First-principles data

Within r²SCAN-L, HfTa2AlC4 (Pmmm) (remark: doubtful: it includes the strain energy of another functional's geometry) is found to have an E_f of -0.58 eV/atom.